Task: estimate the r²SCAN result for CdTe (F-43m) with Cu replacing 3.12% of the Cd atoms (4.5×10²⁰ cm⁻³) (periodic doping, neutral charge state, lattice vectors held at pristine r2SCAN+rVV10 values, SOC off) (remark: not checked against measurements).
Answer: host-core-aligned shift of the valence band maximum (VBM) with doping 0.127 eV, unfolded spectral weight of the valence band maximum 86 %, percentage contribution of copper to the valence band maximum (VBM) 14 %, dopant-induced CB edge shift (host-core reference) 0.025 eV, retained spectral weight at the conduction band minimum (CBM) 100 % and CBM weight on Cu 1.0 %

Q: What does a mean-field microkinetic model on optB88-vdW//rev-vdW-DF2 (worse than guessing on published processes) give for thermal ALD of CoAl on Al/Co-terminated CoAl(110) from Co(tmeda)Cl2, then Al(N(CH3)2)3, then H2 (doses: 10 Pa for 2 s then 100 Pa for 10 s then 100 Pa for 10 s, with 5 s purges, tmeda: tetramethylethylenediamine) (remark: this model missed its lab check; the model has no sink for the precursor's carbon, so any that stays limits growth; self-limited growth)?
A: The net Al loading per cycle at T = 400 °C is 3.1 atoms/nm² and the net Co loading per cycle at T = 400 °C is 2.9 atoms/nm².

Q: What does RPBE//rev-vdW-DF2 give for Ni(CH2CHCH2)Cp adsorbed on Si-terminated NiSi2(111) precovered with 7.8 Cl per nm² (lateral cell area: 1.15 nm²) (remark: the same calculation in rev-vdW-DF2 missed its lab check on clean surfaces)?
A: The E_f relative to CpNi(allyl)(g) is -0.02 eV.

Q: What does HSE06 on r2SCAN geometries give for an O atom (bonded to 1 Ga and 3 Zn; 2.95 Å from the defect) at an O vacancy holding two H (charge +2; as one H on metal and a hydroxyl; the missing O was bonded to 2 Ga and 1 Zn; nearest metals Ga at 1.8 Å, Zn at 2.2 Å, Ga at 2.9 Å, Zn at 3.1 Å and Ga at 3.2 Å) in amorphous Ga-Zn mixed oxide with a molar Ga-to-Zn ratio of 1:1 (remark: such values missed their lab check; a learned potential made the glass)?
A: The ¹⁷O NMR quadrupolar coupling parameter C_Q is -2.03 MHz.

Task: estimate the PBE0-D3(BJ)//ωB97X-D3(BJ) result for the reactant complex of the gas-phase abstraction InCl3 + GeH3 → InCl2 + GeH3Cl (doublet) (remark: not checked against measurements).
Answer: H − H(separated reactants) at 298 K -49.5 kJ mol⁻¹

Task: estimate the HSE result for a Si atom occupying a Sb lattice site adjacent to a Sb vacancy in zincblende gallium antimonide in #216 (lowest formation energy configuration for each q) (remark: not checked against measurements).
Answer: defect relaxation volume for q = 0 -27.6 Å³, lowest (most negative or least positive) strain derivative of the formation energy among defect orientations, (001) biaxial tension, q = 0 71 meV/%, upper bound over defect orientations of the formation energy change per unit tensile biaxial strain in the (001) plane, defect charge 0 171 meV/%, dE_f/dε for uniaxial stress ∥ [110] (ε > 0 in tension, q = 0, min. over orientations) 20 meV/% and strain sensitivity of the defect formation energy under [110] uniaxial tensile stress, signed maximum over orientations (q = 0) 146 meV/%

Q: What does r2SCAN with HSE06 band edges give for the Ni interstitial in ζ-niobium pentoxide (remark: a lower state may be missing; less sure for a partly filled d or f shell; a charge may not be stable; the host's gap is unsure)?
A: The (4+/3+) charge transition level above the VBM is 1.37 eV, the (4+/3+) charge transition level below the CBM is 2.69 eV, the (3+/2+) charge transition level above the VBM is 1.52 eV, the (3+/2+) charge transition level below the CBM is 2.54 eV, the (2+/1+) charge transition level above the VBM is 3.58 eV and the (2+/1+) charge transition level below the CBM is 0.48 eV.

Task: estimate the optB88-vdW//rev-vdW-DF2 result for the reaction Al(CH3CH(CH2)CH3)(CH2CHCH2)* → Al(CH2CHCH2)* + CH3CH(CH2)CH3* on Al-terminated NiAl(100) (remark: this method puts whole depositions too far uphill).
Answer: reaction energy with each species adsorbed separately -0.17 eV

Task: estimate the ωB97M-V/SMD//B3LYP-D4 result for the aqueous cleavage of the Mo-O bond of MoO2(OH)-OMoO2OH (a cluster model of MoO3) by H3PO4 (1 further explicit water, etchant at 1 mol/L, a path on which the metal first binds the new group) (remark: this method missed its lab check; the metal has fewer neighbors than in many solids, so may react far more easily than its film; the metal may hold too few waters; ωB97M-V's barriers on metals are below measured ones; forms with a further bridge, which can be much lower, were left out).
Answer: gas-phase electronic contribution to the activation free energy at 25 °C 32.5 kJ mol⁻¹, continuum solvation term of the activation Gibbs energy ΔG‡ at 25 °C 29.8 kJ mol⁻¹, zero-point vibrational energy (ZPVE) contribution to the Gibbs energy of activation at 25 °C -20.4 kJ mol⁻¹, thermal enthalpy contribution to ΔG‡ at 25 °C 0.0 kJ mol⁻¹ and entropy term (-TΔS) of the free energy barrier at 25 °C -1.5 kJ mol⁻¹

Q: What does HSE06 on r2SCAN+rVV10 geometries give for layered hexagonal (held flat) AlN with Mg on 25% of the cation sites and Zr on 25% of the cation sites, with the dopants confined to every second basal plane (Al₂₄Mg₁₂Zr₁₂N₄₈ supercell, zero stress) (remark: not checked against measurements)?
A: The highest occupied level relative to that of the wurtzite phase, aligned at the anions is -0.20 eV and the conduction band minimum relative to that of the wurtzite phase, anion-aligned is 0.35 eV.

Q: What does r2SCAN+rVV10 give for La+V co-substituted ZrO₂ with the tetragonal P42/nmc structure (cation-site fractions: 3.12% La, 3.12% V) (zero stress, one Zr₃₀LaVO₆₄ special quasirandom structure (SQS)) (remark: this method missed its lab check)?
A: The energy relative to the polar o-phase (Pca2_1) is -9.3 meV per formula unit.

Q: What does r2SCAN + transition-state theory give for amorphous indium tin zinc oxide (In:Sn:Zn = 4:1:1 in atomic ratio) with interstitial hydrogen (150-atom model no. 6) (remark: a learned potential made the glass; the activation energy is too high, to judge by measurements on In-Ga-Zn oxides)?
A: The activation energy for defect diffusion (charge +1, 100–400 °C) is 1.39 eV and the log D0 (base 10, D0 in cm²/s) from the Arrhenius relation D = D0 exp(-Ea/kT), q = +1, 100 to 400 °C is -1.1.